- hydroxylated m-ZrO2(-111) at a bridging OH coverage of 4.5 nm⁻², surface Zr atom (bonded to 7 O, and to O of the adsorbate; 1.9 Å below the adsorbate-free surface's top heavy atom) beside reacted H2O2 (split into HO2 (on Zr) and H (on O)), areal coverage of 0.75 per square nanometer: PBEsol ΔSCF on r²SCAN+rVV10 geometries (remark: its lab check passed, but had no case like this; other products may be lower; less sure for a transition metal in a compound) XPS chemical shift of Zr 3d5/2 from the substrate component 0.22 eV
- clean (100) surface of TiN, Zr atom (bonded to 3 N and 5 C, and to N of the surface) of intact adsorbed ZrCp(NMe2)3, areal coverage of 0.86 per square nanometer: PBEsol ΔSCF on r²SCAN+rVV10 geometries (remark: not checked against measurements; less sure for a transition metal in a compound) core-level Zr 3d5/2 binding-energy shift (relative to Zr bonded to 3 N and 5 C in gaseous ZrCp(NMe2)3, after adding the adsorbate-free surface's work function) -1.62 eV
- (2×2)-O_hcp/Ru(0001) at θ_O = 0.25, Zr atom (bonded to 3 N and 5 C, and to O of the surface) of intact adsorbed ZrCp(NMe2)3, areal coverage of 0.99 per square nanometer: PBEsol ΔSCF on r²SCAN+rVV10 geometries (remark: not checked against measurements; less sure for a transition metal in a compound) core-level Zr 3d5/2 binding-energy shift (relative to Zr bonded to 3 N and 5 C in gaseous ZrCp(NMe2)3, after adding the adsorbate-free surface's work function) 0.44 eV
- α-cristobalite SiO2(101) slab with single (Q3) silanols at a coverage of 4.9 nm⁻², Zr atom (bonded to 4 Br, and to 2 O of the surface) of intact adsorbed ZrBr4, areal coverage of 0.61 per square nanometer: r²SCAN ΔSCF on r²SCAN+rVV10 geometries (remark: not checked against measurements; less sure for a transition metal in a compound) Zr 3d5/2 XPS peak shift in binding energy, referenced to Zr with 4 bonded Br neighbours in ZrBr4 vapour -0.51 eV, Zr 3d5/2 initial-state shift vs. Zr bound to 4 Br in ZrBr4(g) 0.18 eV, Zr 3d5/2 final-state shift (screening part only) vs. Zr bonded to 4 Br in ZrBr4(g) -0.69 eV
- hydroxylated α-Al2O3(0001), with 15.3 bridging OH per nm², Zr atom (bonded to 4 F, and to 3 O of the surface) of intact adsorbed ZrF4, coverage 0.73 per nm²: r²SCAN ΔSCF on r²SCAN+rVV10 geometries (remark: not checked against measurements; less sure for a transition metal in a compound) Zr 3d5/2 XPS peak shift in binding energy, referenced to Zr with 4 bonded F neighbours in ZrF4 vapour -4.16 eV, Zr 3d5/2 initial-state shift vs. Zr bound to 4 F in ZrF4(g) -2.58 eV, Zr 3d5/2 final-state shift (screening part only) vs. Zr bonded to 4 F in ZrF4(g) -1.58 eV
- amorphous HfO2 with 6.7 OH per nm², Zr atom (bonded to 3 N and 5 C, and to O of the surface) of intact adsorbed ZrCp(NMe2)3, coverage 0.84 per nm²: PBEsol ΔSCF on r²SCAN+rVV10 geometries (remark: not checked against measurements; one small patch, and a learned potential made the glass; a bond of the surface opens; less sure for a transition metal in a compound) core-level Zr 3d5/2 binding-energy shift (relative to Zr bonded to 3 N and 5 C in gaseous ZrCp(NMe2)3) -0.23 eV
- gaseous tetraethoxozirconium (Zr(OEt)4), Zr atom (bonded to 4 O), single molecule in vacuum: HSE06 ΔSCF on r²SCAN+rVV10 geometries (remark: its lab check passed, but lacked some of these elements; less sure for a transition metal in a compound) Zr 3d5/2 XPS peak shift in binding energy, referenced to Zr with 4 bonded Cl neighbours in ZrCl4 vapour -2.57 eV
- bare amorphous InGaZnO4 substrate, Zr atom (in C9H17N2Zr; bonded to 2 N and 5 C, and to O of the surface) of reacted ZrCp(NMe2)3 (split into C9H17N2Zr (on O and Zn) and C2H6N (on Ga)), areal coverage of 0.86 per square nanometer: HSE06 ΔSCF on r²SCAN+rVV10 geometries (remark: not checked against measurements; one small patch, and a learned potential made the glass; other products may be lower; less sure, as electrons probably drifted into a level that the hole pulls down; less sure for a transition metal in a compound) core-level Zr 3d5/2 binding-energy shift (relative to Zr bonded to 3 N and 5 C in gaseous ZrCp(NMe2)3) 2.18 eV
- Mo(110)-(2×1)-O (θ = 1/2, 3-fold hollow sites), Zr atom (bonded to 3 N and 5 C, and to 2 O of the surface) of intact adsorbed ZrCp(NMe2)3, areal coverage of 0.89 per square nanometer: RPBE ΔSCF on r²SCAN+rVV10 geometries (remark: not checked against measurements; at best metastable, as a reacted form is lower; less sure for a transition metal in a compound) core-level Zr 3d5/2 binding-energy shift (relative to Zr bonded to 3 N and 5 C in gaseous ZrCp(NMe2)3, after adding the adsorbate-free surface's work function) 0.49 eV
- gaseous zirconium tetrabromide (ZrBr4), Zr atom (bonded to 4 Br), single molecule in vacuum: RPBE ΔSCF on r²SCAN+rVV10 geometries (remark: its lab check passed, but lacked some of these elements; less sure for a transition metal in a compound) Zr 3d5/2 XPS peak shift in binding energy, referenced to Zr with 4 bonded Cl neighbours in ZrCl4 vapour -0.60 eV
- gaseous tetrakis(ethylmethylamido)zirconium (Zr(NEtMe)4), Zr atom (bonded to 4 N), isolated molecule: RPBE ΔSCF on r²SCAN+rVV10 geometries (remark: its lab check passed, but lacked some of these elements; less sure for a transition metal in a compound) Zr 3d5/2 XPS peak shift in binding energy, referenced to Zr with 4 bonded Cl neighbours in ZrCl4 vapour -4.04 eV
- Ir(111), with a quarter layer of O in fcc hollows (2×2), Zr atom (bonded to 4 Cl, and to O and Ir of the surface) of intact adsorbed ZrCl4, coverage 0.98 per nm²: PBEsol ΔSCF on r²SCAN+rVV10 geometries (remark: not checked against measurements; less sure for a transition metal in a compound) ΔBE(Zr 3d5/2) vs. Zr bonded to 4 Cl in gas-phase ZrCl4, after adding the work function Φ of the adsorbate-free surface -2.48 eV